| Crystal | Symmetry | System | Functional | Remark | Result |
|---|---|---|---|---|---|
| Bi₃SbTe₆ | #166 | O interstitial defect (Oᵢ), ordered compound, μi set to the pure elements | r2SCAN+rVV10 with HSE06 band edges | a lower state may be missing; not checked against measurements | E_form (EF at midgap) -0.75 eV; most stable charge state with the Fermi level at midgap 0.00 e |
| MgZnO2 | Pmc21 | Sc on Zn's site, an ordered alloy, with the pure elements as reservoirs | r2SCAN with HSE06 band edges | not checked against measurements | E_form (EF at midgap) -5.17 eV; most stable charge state with the Fermi level at midgap 1 e |
| In3AlAs4 | P-43m | Pt on Al's site, an ordered alloy, with the pure elements as reservoirs | rev-vdW-DF2 with HSE06 band edges | a lower state may be missing; not checked against measurements | E_form (EF at midgap) 2.23 eV; most stable charge state with the Fermi level at midgap 1 e |
| w-InN | - | Pt interstitial defect (Ptᵢ), each chemical potential set to the energy per atom of the pure element | rev-vdW-DF2 with HSE06 band edges | an unsure finite-size correction; a lower state may be missing; not checked against measurements | E_form (EF at midgap) 3.18 eV; most stable charge state with the Fermi level at midgap 2 e |
| sphalerite (ZnS) | - | La substituting for Zn (LaZn), each chemical potential set to the energy per atom of the pure element | rev-vdW-DF2 with HSE06 band edges | not converged with the cell's size; not checked against measurements | E_form (EF at midgap) -1.23 eV; most stable charge state with the Fermi level at midgap 1 e |
| zircon (ZrSiO₄) | - | Bi substituting for Si (BiSi), each chemical potential set to the energy per atom of the pure element | HSE06 | not checked against measurements | E_form (EF at midgap) 9.61 eV; most stable charge state with the Fermi level at midgap -1 e; formation energy at the VBM for charge state +1 7.37 eV; formation energy at the VBM for charge state 0 9.97 eV; formation energy at the VBM for charge state -1 12.84 eV |
| ordered In₀.₂₅Al₀.₇₅As | #215 | Ba substituting for Al (BaAl), ordered compound, μi set to the pure elements | rev-vdW-DF2 with HSE06 band edges | not converged with the cell's size; not checked against measurements | E_form (EF at midgap) 1.48 eV; most stable charge state with the Fermi level at midgap -1 e |
| zinc-blende CdTe | - | Co substituting for Cd (CoCd), each chemical potential set to the energy per atom of the pure element | HSE06 | a hybrid suits this metal reservoir poorly; not checked against measurements | E_form (EF at midgap) 0.22 eV; most stable charge state with the Fermi level at midgap 0.00 e; formation energy at the VBM for charge state 0 0.22 eV |
| In4AsP3 | P-43m | I on P's site, an ordered alloy, with the pure elements as reservoirs | r2SCAN+rVV10 with HSE06 band edges | not converged with the cell's size; not checked against measurements | E_form (EF at midgap) 0.52 eV; most stable charge state with the Fermi level at midgap 2 e |
| zinc-blende ZnSe | F-43m | interstitial Pd, with the pure elements as reservoirs | HSE06 | a lower state may be missing; a hybrid suits this metal reservoir poorly; not checked against measurements | E_form (EF at midgap) 1.26 eV; most stable charge state with the Fermi level at midgap 0.00 e; formation energy at the VBM for charge state +1 0.43 eV; formation energy at the VBM for charge state 0 1.26 eV |
| α-quartz GeO2 | P3121 | Sc on Ge's site, with the pure elements as reservoirs | rev-vdW-DF2 with HSE06 band edges | not checked against measurements | E_form (EF at midgap) -2.68 eV; most stable charge state with the Fermi level at midgap -1 e |
| cubic La₂O₃ | - | P interstitial defect (Pᵢ), each chemical potential set to the energy per atom of the pure element | rev-vdW-DF2 with HSE06 band edges | a lower state may be missing; not checked against measurements | E_form (EF at midgap) 0.99 eV; most stable charge state with the Fermi level at midgap 3 e |